Zn2ZrTiO6 [R3] | PBEsol | formation energy -2.50 eV per atom
Pd2Cu2InSnBi2 [P3m1], +1.12% shear strain between [1-100] and [0001] | PBEsol | density of states N(E) averaged over approximately EF ± 0.2 eV 0.353 states/eV per atom | energy difference ΔE with respect to the unstrained lattice 0.401 meV atom⁻¹ | σ_shear 0.559 GPa
Pb2ScVO6 [Amm2] | SevenNet-l3i5+D3(BJ) (machine-learned potential) | atomic volume 13.6 Å3/atom
ScRh6AsP3 [P-6] | SCAN | density of states N(E) averaged over approximately EF ± 0.4 eV 0.443 states/eV per atom
ScCo6Ge6 [P6/mmm] | RPBE | density of states N(E) averaged over approximately EF ± 0.4 eV 0.715 states/eV per atom
As2S3 (arsenic(III) sulfide), two-dimensional (2D) nanosheet, ΔL/L0 = +2% along the in-plane direction orthogonal to a shortest lattice vector, other dimensions clamped | PBEsol | ⟨dNN⟩ 2.273 angstrom | thickness between the outermost atoms 2.692 angstrom | smallest first-neighbour distance of sulfur 2.261 angstrom | longest S bond length in the first coordination shell 2.319 angstrom
Co2NiAg2CuAl6 [Pmm2] | r2SCAN | magnetic moment 0.13 μB/atom
NbAs2O6 [Pbca] | PBEsol | formation energy -1.63 eV per atom
HfNbCr2Al2C2 [P3m1] | SevenNet-l3i5 (machine-learned potential) | formation energy -0.33 eV per atom
Li3AuCl4 [I4/mmm] | PBE | formation energy -1.32 eV per atom
Hf3ZrCN3 [R3m], -0.5% uniaxial strain along [0001] | LDA | density of states N(E) averaged over approximately EF ± 0.2 eV 0.274 states/eV per atom | energy difference ΔE with respect to the unstrained lattice 0.324 meV atom⁻¹ | tension-positive uniaxial stress -1.889 GPa
TiIrO4 [Pmmm] | rSCAN | density of states N(E) averaged over approximately EF ± 0.4 eV 0.246 states/eV per atom
WTeO6 [P4mm] | revTPSS (remark: doubtful) | harmonic mean of the directional hole effective masses 1.492 m₀
InScN2 [P-4m2], using the GaScN2 cell parameters | SCAN | calculated energy gap 1.97 eV
hexagonal boron nitride, shear strain of +1.12% between the [1-100] and [11-20] directions | GFN1-xTB (tight binding) | energy difference ΔE with respect to the unstrained lattice 1.079 meV atom⁻¹ | σ_shear 3.380 GPa
Mg2CaHgS4 [R3m] | SevenNet-l3i5 (machine-learned potential) | lowest zone-center optical phonon frequency (negative if imaginary) 37.94 1/cm